a-Se-Te-Ge (38 at.% Te and 7 at.% Ge, balance Se)
functional: r2SCAN+rVV10
remark: a learned potential made the glass
harmonic vibrational heat capacity per unit mass at 500 K: 0.254 J g⁻¹ K⁻¹
harmonic vibrational heat capacity per unit mass at 600 K: 0.255 J g⁻¹ K⁻¹

a-S-Te-Sb (47 at.% Te and 5 at.% Sb, balance S)
functional: r2SCAN+rVV10
remark: a learned potential made the glass
harmonic vibrational heat capacity per unit mass at 500 K: 0.299 J g⁻¹ K⁻¹
harmonic vibrational heat capacity per unit mass at 600 K: 0.301 J g⁻¹ K⁻¹

amorphous silicon aluminum phosphorus oxide (Si0.58Al0.32P0.1O1.89)
functional: r2SCAN+rVV10
remark: a learned potential made the glass
harmonic vibrational heat capacity per unit mass at 500 K: 0.978 J g⁻¹ K⁻¹
harmonic vibrational heat capacity per unit mass at 600 K: 1.04 J g⁻¹ K⁻¹

a-Ge-Se-Te-Sb (29 at.% Se, 23 at.% Te and 19 at.% Sb, balance Ge)
functional: r2SCAN+rVV10
remark: a learned potential made the glass
harmonic vibrational heat capacity per unit mass at 100 K: 0.197 J g⁻¹ K⁻¹
harmonic vibrational heat capacity per unit mass at 150 K: 0.226 J g⁻¹ K⁻¹
harmonic vibrational heat capacity per unit mass at 200 K: 0.239 J g⁻¹ K⁻¹
harmonic vibrational heat capacity per unit mass at 250 K: 0.245 J g⁻¹ K⁻¹
harmonic vibrational heat capacity per unit mass at room temperature: 0.249 J g⁻¹ K⁻¹
harmonic vibrational heat capacity per unit mass at 400 K: 0.253 J g⁻¹ K⁻¹

a-SiAlON (37.1 at.% Si, 2.8 at.% Al, 23.4 at.% O and 36.7 at.% N)
functional: r2SCAN+rVV10
remark: a learned potential made the glass
harmonic vibrational heat capacity per unit mass at 500 K: 0.963 J g⁻¹ K⁻¹
harmonic vibrational heat capacity per unit mass at 600 K: 1.03 J g⁻¹ K⁻¹

a-IGO (Ga:In = 62:38)
functional: r2SCAN+rVV10
remark: a learned potential made the glass
harmonic vibrational heat capacity per unit mass at 500 K: 0.503 J g⁻¹ K⁻¹
harmonic vibrational heat capacity per unit mass at 600 K: 0.519 J g⁻¹ K⁻¹

amorphous silicon aluminum phosphorus oxide (Si0.52Al0.28P0.2O1.96)
functional: r2SCAN+rVV10
remark: a learned potential made the glass
harmonic vibrational heat capacity per unit mass at 100 K: 0.267 J g⁻¹ K⁻¹
harmonic vibrational heat capacity per unit mass at 150 K: 0.417 J g⁻¹ K⁻¹
harmonic vibrational heat capacity per unit mass at 200 K: 0.545 J g⁻¹ K⁻¹
harmonic vibrational heat capacity per unit mass at 250 K: 0.652 J g⁻¹ K⁻¹
harmonic vibrational heat capacity per unit mass at room temperature: 0.742 J g⁻¹ K⁻¹
harmonic vibrational heat capacity per unit mass at 400 K: 0.879 J g⁻¹ K⁻¹

amorphous B57Li35Al8 oxide
functional: r2SCAN+rVV10
remark: a learned potential made the glass
harmonic vibrational heat capacity per unit mass at 100 K: 0.372 J g⁻¹ K⁻¹
harmonic vibrational heat capacity per unit mass at 150 K: 0.582 J g⁻¹ K⁻¹
harmonic vibrational heat capacity per unit mass at 200 K: 0.765 J g⁻¹ K⁻¹
harmonic vibrational heat capacity per unit mass at 250 K: 0.920 J g⁻¹ K⁻¹
harmonic vibrational heat capacity per unit mass at room temperature: 1.05 J g⁻¹ K⁻¹
harmonic vibrational heat capacity per unit mass at 400 K: 1.25 J g⁻¹ K⁻¹

a-SiAlON (38.4 at.% Si, 4.3 at.% Al, 5.7 at.% O and 51.6 at.% N)
functional: r2SCAN+rVV10
remark: a learned potential made the glass
harmonic vibrational heat capacity per unit mass at 100 K: 0.163 J g⁻¹ K⁻¹
harmonic vibrational heat capacity per unit mass at 150 K: 0.315 J g⁻¹ K⁻¹
harmonic vibrational heat capacity per unit mass at 200 K: 0.459 J g⁻¹ K⁻¹
harmonic vibrational heat capacity per unit mass at 250 K: 0.585 J g⁻¹ K⁻¹
harmonic vibrational heat capacity per unit mass at room temperature: 0.692 J g⁻¹ K⁻¹
harmonic vibrational heat capacity per unit mass at 400 K: 0.853 J g⁻¹ K⁻¹

amorphous indium tin germanium silicon oxide (In0.42Sn0.27Ge0.18Si0.13O1.79)
functional: r2SCAN+rVV10
remark: a learned potential made the glass
harmonic vibrational heat capacity per unit mass at 100 K: 0.174 J g⁻¹ K⁻¹
harmonic vibrational heat capacity per unit mass at 150 K: 0.256 J g⁻¹ K⁻¹
harmonic vibrational heat capacity per unit mass at 200 K: 0.320 J g⁻¹ K⁻¹
harmonic vibrational heat capacity per unit mass at 250 K: 0.369 J g⁻¹ K⁻¹
harmonic vibrational heat capacity per unit mass at room temperature: 0.406 J g⁻¹ K⁻¹
harmonic vibrational heat capacity per unit mass at 400 K: 0.456 J g⁻¹ K⁻¹

a-SiYAlON (32.4 at.% Si, 3.4 at.% Y, 2.3 at.% Al, 39 at.% O and 22.9 at.% N)
functional: r2SCAN+rVV10
remark: a learned potential made the glass
harmonic vibrational heat capacity per unit mass at 500 K: 0.886 J g⁻¹ K⁻¹
harmonic vibrational heat capacity per unit mass at 600 K: 0.945 J g⁻¹ K⁻¹

amorphous Zn51Sn28Ga21 oxide
functional: r2SCAN+rVV10
remark: a learned potential made the glass
harmonic vibrational heat capacity per unit mass at 500 K: 0.519 J g⁻¹ K⁻¹
harmonic vibrational heat capacity per unit mass at 600 K: 0.534 J g⁻¹ K⁻¹

a-Ge-S-Se-In (25 at.% S, 16 at.% Se and 11 at.% In, balance Ge)
functional: r2SCAN+rVV10
remark: a learned potential made the glass
harmonic vibrational heat capacity per unit mass at 500 K: 0.357 J g⁻¹ K⁻¹
harmonic vibrational heat capacity per unit mass at 600 K: 0.360 J g⁻¹ K⁻¹

amorphous zinc gallium oxide (Zn0.74Ga0.26O1.13)
functional: r2SCAN+rVV10
remark: a learned potential made the glass
harmonic vibrational heat capacity per unit mass at 100 K: 0.234 J g⁻¹ K⁻¹
harmonic vibrational heat capacity per unit mass at 150 K: 0.330 J g⁻¹ K⁻¹
harmonic vibrational heat capacity per unit mass at 200 K: 0.403 J g⁻¹ K⁻¹
harmonic vibrational heat capacity per unit mass at 250 K: 0.457 J g⁻¹ K⁻¹
harmonic vibrational heat capacity per unit mass at room temperature: 0.495 J g⁻¹ K⁻¹
harmonic vibrational heat capacity per unit mass at 400 K: 0.543 J g⁻¹ K⁻¹

amorphous Ta77La23 oxide
functional: r2SCAN+rVV10
remark: a learned potential made the glass
harmonic vibrational heat capacity per unit mass at 100 K: 0.135 J g⁻¹ K⁻¹
harmonic vibrational heat capacity per unit mass at 150 K: 0.193 J g⁻¹ K⁻¹
harmonic vibrational heat capacity per unit mass at 200 K: 0.238 J g⁻¹ K⁻¹
harmonic vibrational heat capacity per unit mass at 250 K: 0.271 J g⁻¹ K⁻¹
harmonic vibrational heat capacity per unit mass at room temperature: 0.296 J g⁻¹ K⁻¹
harmonic vibrational heat capacity per unit mass at 400 K: 0.329 J g⁻¹ K⁻¹

amorphous Sb55Ge8S37
functional: r2SCAN+rVV10
remark: a learned potential made the glass
harmonic vibrational heat capacity per unit mass at 100 K: 0.202 J g⁻¹ K⁻¹
harmonic vibrational heat capacity per unit mass at 150 K: 0.240 J g⁻¹ K⁻¹
harmonic vibrational heat capacity per unit mass at 200 K: 0.260 J g⁻¹ K⁻¹
harmonic vibrational heat capacity per unit mass at 250 K: 0.271 J g⁻¹ K⁻¹
harmonic vibrational heat capacity per unit mass at room temperature: 0.278 J g⁻¹ K⁻¹
harmonic vibrational heat capacity per unit mass at 400 K: 0.285 J g⁻¹ K⁻¹